- oxidation of the Ge–Si bond in the SiGe cluster model GeH2(SiH3)-SiH3 by H2O2 in aqueous solution, 6 further explicit waters, etchant at 1 mol/L, multistep oxidation: r2SCAN-D4/SMD//B3LYP-D4 (remark: this method missed its lab check) ΔG(separated reactants → product complex) at 25 °C -381.2 kJ/mol
- aqueous cleavage of the Si-As bond of SiH2(OH)-AsH2 (a cluster model of arsenic-doped silicon) by water (helped by NH3), 3 further explicit waters, etchant at 1 mol/L, associative path: LC-ωPBE-D3(BJ)/SMD//B3LYP-D4 (remark: this method missed its lab check) ΔG(separated reactants → product complex) at 25 °C -41.3 kJ/mol
- the aqueous cleavage of the Si-O bond of Si(OSiH3)(OH)2-OH (a cluster model of SiO2) by water, 3 further explicit waters, in pure water, associative path: ωB97M-V/SMD//B3LYP-D4 (remark: this method missed its lab check) ΔG(separated reactants → product complex) at 25 °C 10.5 kJ/mol
- B(NH2)2–NHB(NH2)2 cluster model of boron nitride with its B–N bond cleaved by OH⁻ in aqueous solution, 3 further explicit waters, etchant at 1 mol/L, associative path: ωB97M-V/SMD//B3LYP-D4 (remark: this method missed its lab check) ΔG(separated reactants → product complex) at 25 °C -2.4 kJ/mol
- joint HF–HCl attack on the Si-O bond of Si(OH)F2-OH in water, 3 further explicit waters, etchant at 1 mol/L, its parts already together, associative path: DLPNO-CCSD(T)/CBS//B3LYP-D4 plus ωB97M-V/SMD solvation (remark: this method missed its lab check) ΔG(separated reactants → product complex) at 25 °C -5.5 kJ/mol
- the aqueous cleavage of the Si-O bond of Si(OH)3-OB(OH)2 (a cluster model of borosilicate glass) by water (helped by H3PO4), 3 further explicit waters, etchant at 1 mol/L, associative path: ωB97M-V/SMD//B3LYP-D4 (remark: this method missed its lab check) ΔG(separated reactants → product complex) at 25 °C 19.5 kJ/mol
- the aqueous cleavage of the Si-Si bond of SiF-Si at a corner of a ten-atom cage cut from silicon and capped with H, as on a (111) face (a cluster model of silicon) by NH2O⁻, 3 further explicit waters, etchant at 1 mol/L, associative path: LC-ωPBE-D3(BJ)/SMD//B3LYP-D4 (remark: this method missed its lab check) ΔG(separated reactants → product complex) at 25 °C -93.5 kJ/mol
- cleavage of the Ge–Ge bond in Ge(GeH3)(OH)2-GeH3 (Ge cluster model) by F⁻ in aqueous solution, 4 further explicit waters, etchant at 1 mol/L, associative path: ωB97M-V/SMD//B3LYP-D4 (remark: this method missed its lab check) ΔG(separated reactants → product complex) at 25 °C 39.3 kJ/mol
- HF-mediated In–N bond scission in the InN model cluster InCl2(H2O)-NH2 in water, 3 further explicit waters, etchant at 1 mol/L, a path on which the metal first binds the new group: r2SCAN-D4/SMD//B3LYP-D4 (remark: this method missed its lab check; includes the metal's uptake of water; the metal may hold too few waters) ΔG(separated reactants → product complex) at 25 °C -24.8 kJ/mol
- the aqueous cleavage of the Hf-O bond of Hf(OH)3-OHf(OH)3 (a cluster model of HfO2) by HF, 1 further explicit water, etchant at 1 mol/L, a path on which the metal first binds the new group: LC-ωPBE-D3(BJ)/SMD//B3LYP-D4 (remark: this method missed its lab check; includes the metal's uptake of water; the metal may hold too few waters; forms with a further bridge, which can be much lower, were left out) ΔG(separated reactants → product complex) at 25 °C -37.2 kJ/mol
- the aqueous cleavage of the Si-O bond of Si(OH)-O at a corner of the prism Si6O9, on the edge between its two triangles, whose other corners bear H (a cluster model of SiO2) by water (helped by H3PO4), 3 further explicit waters, etchant at 1 mol/L, associative path: r2SCAN-D4/SMD//B3LYP-D4 (remark: this method missed its lab check) ΔG(separated reactants → product complex) at 25 °C 14.4 kJ/mol
- aqueous cleavage of the Si-O bond of SiF-O at a corner of the prism Si6O9, on the edge between its two triangles, whose other corners bear H (a cluster model of SiO2) by acid hydrolysis with H3O⁺, 3 further explicit waters, etchant at 1 mol/L, associative path: ωB97M-V/C-PCM//B3LYP-D4 (remark: this method missed its lab check; probably too high, as the hydronium must stay beside the bond) ΔG(separated reactants → product complex) at 25 °C 52.3 kJ/mol
- the aqueous cleavage of the Zn-O bond of Zn(OH)(H2O)2-OSn(OH)3 (a cluster model of an oxide of In, Ga, Zn or Sn, such as IGZO or ITO) by acid hydrolysis with H3O⁺, 3 further explicit waters, etchant at 1 mol/L, hydrolysis: ωB97M-V/C-PCM//B3LYP-D4 (remark: this method missed its lab check; includes the metal's uptake of water; the metal may hold too few waters; forms with a further bridge, which can be much lower, were left out) ΔG(separated reactants → product complex) at 25 °C -131.4 kJ/mol
- HF-mediated Zr–O bond scission in the ZrO2 model cluster Zr(OH)F2-OZr(OH)3 in water, 3 further explicit waters, etchant at 1 mol/L, a path on which the metal first binds the new group: LC-ωPBE-D3(BJ)/SMD//B3LYP-D4 (remark: this method missed its lab check; includes the metal's uptake of water; the metal may hold too few waters; forms with a further bridge, which can be much lower, were left out) ΔG(separated reactants → product complex) at 25 °C -103.1 kJ/mol
- Ge–Si bond cleavage in Ge(SiH3)(OH)2-SiH3 (a cluster model of SiGe) by OH⁻ in aqueous solution, 4 further explicit waters, etchant at 1 mol/L, associative path: ωB97M-V/C-PCM//B3LYP-D4 (remark: this method missed its lab check) ΔG(separated reactants → product complex) at 25 °C -18.9 kJ/mol
- neutral Si–O bond hydrolysis in SiF3–OSi(OH)3 (SiO2 cluster model) in water, 6 further explicit waters, in pure water, associative path: ωB97M-V/SMD//B3LYP-D4 (remark: this method missed its lab check) ΔG(separated reactants → product complex) at 25 °C 2.2 kJ/mol